Simulation summary

Sr2ScNbO6 (space group C2/m), strained +3.6% in shear between [001] and [010] by r²SCAN → min. optical phonon freq. at Γ (imag. as negative) 21.76 1/cm, average ε_∞ 4.519, long-wavelength index of refraction (isotropic average) 2.126
Cu2AgAu (space group P2/m) by GGA-PBEsol → min. optical phonon freq. at Γ (imag. as negative) 35.75 1/cm
H2HgNCl (space group Pmma) by LDA → min. optical phonon freq. at Γ (imag. as negative) 44.90 1/cm
Ta2Co3Cu (space group R-3m), strained +6.75% in shear between [0001] and [1-100] by HSE12 → min. optical phonon freq. at Γ (imag. as negative) 52.02 1/cm
Al (space group R-3m) by HSE06 → min. optical phonon freq. at Γ (imag. as negative) 18.81 1/cm
LuCuO2 (space group R-3m) by r2SCAN+D3(BJ)-ATM → min. optical phonon freq. at Γ (imag. as negative) 113.0 1/cm, average ε_∞ 4.814, long-wavelength index of refraction (isotropic average) 2.194, linear birefringence (e-ray index minus o-ray index) -0.179
Ag2In (space group Cmcm), (001) biaxial strain, ε = -0.75% by r²SCAN (remark: doubtful: the k-mesh, or the interpolation on it, may be too coarse) → min. optical phonon freq. at Γ (imag. as negative) 61.51 1/cm
AuAs (space group P4/nmm), with the lattice vectors of InAs by rev-vdW-DF2 → min. optical phonon freq. at Γ (imag. as negative) -56.00 1/cm
Ti2WNi (space group Fm-3m) by GGA-PBEsol → min. optical phonon freq. at Γ (imag. as negative) 190.5 1/cm, λ_e-ph 0.121, electron mean free path at room temperature 13.78 nm
GeBiTe2Se (space group C2), (001) biaxial strain, ε = -0.5% by rVV10 → min. optical phonon freq. at Γ (imag. as negative) 18.49 1/cm
D022 TaNi3 by GGA-PBEsol → min. optical phonon freq. at Γ (imag. as negative) 165.4 1/cm
MgGa2GeN4 (space group I-42m), -1% uniaxial strain along [001] by BEEF-vdW → min. optical phonon freq. at Γ (imag. as negative) 193.6 1/cm
NaIrTe2 (space group P-3m1) by SG4 → min. optical phonon freq. at Γ (imag. as negative) 112.0 1/cm
HgTe (space group P3_221) by HSE06 → min. optical phonon freq. at Γ (imag. as negative) 16.49 1/cm
CuGa3P2S2 (space group P-4m2) by GGA-PBEsol → min. optical phonon freq. at Γ (imag. as negative) 72.81 1/cm
BaCoNiSb2 (space group I-4m2) by r²SCAN → min. optical phonon freq. at Γ (imag. as negative) 51.87 1/cm
Hg3SSe2 (space group P3m1), -1.6% [11-20] uniaxial strain by r²SCAN → min. optical phonon freq. at Γ (imag. as negative) 15.20 1/cm
PS (space group C2/c) by r2SCAN+D3(BJ) → min. optical phonon freq. at Γ (imag. as negative) 18.03 1/cm
TiPtS3Se (space group P3m1), (0001) biaxial strain, ε_∥ = +1.6%, ε_⊥ = 0 by rVV10 → min. optical phonon freq. at Γ (imag. as negative) 15.85 1/cm
Zr2AuZn (space group P4/mmm) by SevenNet-0 (machine-learned potential) → min. optical phonon freq. at Γ (imag. as negative) 80.53 1/cm
LaMo2Sn2C (space group P4/mmm) by GGA-PBEsol → min. optical phonon freq. at Γ (imag. as negative) 38.47 1/cm
Sc2ZrIn (space group P4/mmm) by PET-OMAD-S (machine-learned potential) (remark: doubtful: it relaxed to a cell whose proportions differ from the given one's by over 8%) → min. optical phonon freq. at Γ (imag. as negative) 93.50 1/cm
Nb2Ru (space group P-3m1) by HSE06 → min. optical phonon freq. at Γ (imag. as negative) 184.5 1/cm
Mo3Cr (space group Immm), (001) biaxial strain, ε = +1% by GGA-PBEsol → min. optical phonon freq. at Γ (imag. as negative) 139.5 1/cm